At the r2SCAN+rVV10//rev-vdW-DF2 level, the reaction Ni(tmeda)Cl2* + Al(N(CH3)2)2* → Ni(tmeda)Cl* + Al(N(CH3)2)2Cl* on Al/Ni-terminated NiAl(110) (tmeda: tetramethylethylenediamine) (remark: this method puts whole depositions too far uphill) shows a reaction energy (each species adsorbed separately) of -1.35 eV. According to HSE06, the V_Zr defect in zircon-type ZrSiO4 (charge +1, spin 1/2, about C1 symmetry, nucleus: O with 2 O at 1.42 to 1.43 Å, part of the defect, 2.97 Å from the atom with the most spin) (remark: the state is in doubt) has an isotropic ¹⁷O hyperfine coupling a of 0.36 MHz, an axial ¹⁷O hyperfine coupling b (A∥ = a + 2b) of -0.35 MHz, a quadrupole coupling eQVzz/h of ¹⁷O of 25.5 MHz, a field-gradient asymmetry η of 0.44 and a net spin on the atom (in its Voronoi cell) of 0.000 electrons. At the ωB97M-V//ωB97X-D3(BJ) level, the reaction Rh(CH2CHCH2)3(g) + Si2H6(g) → Rh(CH2CHCH2)2(SiH3)(g) + SiH3CH2CHCH2(g) shows a Eckart tunneling factor at the highest transition state (100 °C) of 1, a Eckart tunneling factor at the highest transition state (200 °C) of 1, a Eckart tunneling factor at the highest transition state (300 °C) of 1 and a Eckart tunneling factor at the highest transition state (400 °C) of 1. According to r2SCAN+rVV10, the reaction PCl3 → PCl2* + Cl* (opening one of the surface's Si-Si bonds) on H–Si(110) (every top-layer Si singly H-terminated) (A = 1.25 nm² per cell) has a P-Si distance at the transition state (a bond that the reaction forms) of 2.65 Å, a Cl-Si distance at the transition state (a bond that the reaction forms) of 2.52 Å, a P-Cl distance at the transition state (a bond that the reaction breaks) of 2.74 Å, a Si-Si distance at the transition state (a bond that the reaction breaks) of 2.42 Å and a lower bound on the transition state's imaginary frequency of 167 cm-1. According to r2SCAN, an O atom (bonded to 2 In and 2 Ga; to 1 In and 2 Ga without the defect; 3.25 Å from the defect) at an O vacancy holding two H (charge +2; as one H on metal and a hydroxyl; the missing O was bonded to 2 Ga and 1 Zn; nearest metals Ga at 1.8 Å, Ga at 1.9 Å, Zn at 2.5 Å, Zn at 3.9 Å and Ga at 3.9 Å) in InGaZnO4 in the amorphous state (remark: such values missed their lab check; a learned potential made the glass) has a quadrupole coupling C_Q of ¹⁷O of -2.99 MHz and a field-gradient asymmetry η of 0.62. At the r2SCAN + a Boltzmann size-effect model level, Nb3Be2 (P4/mbm) ((111) top surface, current along [10-1], single crystal with fully diffuse surfaces) (remark: not checked against measurements; its bulk resistivity comes from a calculation that missed its lab check) shows a square-wire resistivity at 295 K (5 nm wide) of 66.1 μΩ cm, a square-wire resistivity at 295 K (10 nm wide) of 54.6 μΩ cm and a square-wire resistivity at 295 K (20 nm wide) of 49.1 μΩ cm. According to r2SCAN on r2SCAN+rVV10 geometries, a free-standing (010) film of 10 cation layers cut from β (C2/m) Ga2O3 (indexed on a 12.2 × 3.0 × 5.8 Å cell, with 7 HF taken up on each face per 69 Å² cell) (remark: not checked against measurements) has a surface energy (mean of both faces, relative to the crystal and free HF at 0 K) of -1.08 J/m2, an energy relative to the bulk β (C2/m) phase and free HF at 0 K of -233.8 meV per cation and an energy change from the bare film (per HF taken up, negative if favorable) of -1.610 eV. At the harmonic transition-state theory on r2SCAN+rVV10//rev-vdW-DF2 level, the decomposition of adsorbed Ta(NH2)Cl to adsorbed Ta(NH)Cl and adsorbed H on the nitrogen-terminated (10-11) face of ε-TaN (remark: the same calculation in rev-vdW-DF2 missed its lab check on barriers) shows a log10 of the forward rate constant in s⁻¹ (200 °C) of 5.3, a log10 of the forward rate constant in s⁻¹ (300 °C) of 6.7, a log10 of the forward rate constant in s⁻¹ (400 °C) of 7.6 and a log10 of the backward rate constant in s⁻¹ (300 °C, per site at unit coverages) of -3.5. According to r2SCAN+rVV10, single In atom on free-standing monolayer 1H-MoTe2 with a single Mo vacancy (remark: this method missed its lab check) has a binding energy (at its deepest site, against the free atom, positive if bound) of 3.63 eV, an energy relative to the free atom (at the transition state for passing through) of -1.76 eV, an energy relative to bulk In (at its deepest site) of -0.98 eV, an energy relative to bulk In (at the transition state for passing through) of 0.88 eV, an energy relative to an adatom on the pristine sheet (at its deepest site) of -2.36 eV and an energy relative to an adatom on the pristine sheet (at the transition state for passing through) of -0.50 eV. According to ωB97X-D3(BJ), gaseous WFCl5⁺ (doublet, cation of: pentachlorofluorotungsten) has a largest Cl-W-F angle of 172 degrees. At the PBEsol + defect scattering theory level, the Sb_Mo defect in molybdenum (Mo) (Im-3m) shows a residual resistivity in the dilute limit of 6.21 μΩ cm per at.%. At the ωB97M-V//ωB97X-D3(BJ) level, the gas-phase dissociation NbCl5(PH3)⁺ (in loosely held pieces) → NbCl5⁺ + PH3 (remark: not checked against measurements; DFT may falsely share the charge between the ion's pieces) shows a dissociation energy at 0 K of 1.44 eV. At the r2SCAN-D4//ωB97X-D3(BJ) level, the gas-phase dissociation Si2Me6 → SiMe2(SiMe3) + CH3 (remark: not checked against measurements) shows a bond dissociation energy at 0 K of 3.42 eV. At the RPBE ΔSCF on r2SCAN+rVV10 geometries level, a C atom (in C4H10AlO; bonded to 3 H and Al) of reacted AlMe2(OiPr) (split into C4H10AlO (on Ir and O) and CH3 (on O)) on p(2×2)-O/Ir(111) (0.25 ML, fcc hollow) (θ = 0.98 nm⁻²) (remark: its lab check passed, but had no case like this; other products may be lower) shows a core-level C 1s binding energy (from the Fermi level, calibrated to one measured line) of 283.13 eV. At the r2SCAN-D4//ωB97X-D3(BJ) level, the gas-phase dissociation GaBr3(OMe2) → GaBr3 + Me2O (remark: not checked against measurements) shows a bond dissociation energy at 0 K of 0.95 eV. At the PBE0-D3(BJ)//ωB97X-D3(BJ) level, the gas-phase dissociative ionization e⁻ + SnMe3(NMe2) → SnMe3⁺ + NMe2 + 2 e⁻ (remark: not checked against measurements) shows a thermochemical threshold energy at 0 K of 8.86 eV.